Simulation summary

At the HSE06 ΔSCF on r2SCAN+rVV10 geometries level, a C atom (bonded to 3 H and Al; C-Al 1.96 Å) of intact adsorbed AlMe3 on α-cristobalite SiO2(101) with 4.9 single silanols per nm² (coverage 0.61 per nm²) (remark: its lab check passed, but had no case like this) shows a C 1s binding energy (referenced to the vacuum level of the adsorbate-free surface, calibrated to one measured line) of 288.43 eV.